First-principles data

Crystal	Space group	System	Functional	Remark	Net p spin on the atom (in its PAW sphere) [electrons]
m-HfO₂	-	Y–Cu defect pair (Y_Hf–Cuᵢ), charge -1, spin 1/2, about C1 symmetry, nucleus: O with 4 Hf at 2.10 to 2.32 Å, 2.88 Å from the atom with the most spin	HSE06	this charge is never the stable one	0.031
alpha-Al₂O₃	R3̄c	Zn–Zn defect pair (Zn_Al–Zn_Al), charge 0, spin 1, about Ci symmetry, nucleus: O with 2 Al at 1.85 to 1.94 Å and 2 Zn at 1.98 to 2.16 Å, with the most spin, mean of 2 alike	HSE06	HSE06, which gave the structure, may spread the hole too far	0.509
beta-Ga2O3	C2/m	Zn on Ga's site next to interstitial H, charge +1, spin 1/2, on the Ga site with 4 O at a mean 1.84 Å, about C1 symmetry, nucleus: O with 3 Ga at 1.86 to 2.01 Å, 2.43 Å from the atom with the most spin	HSE06	-	0.179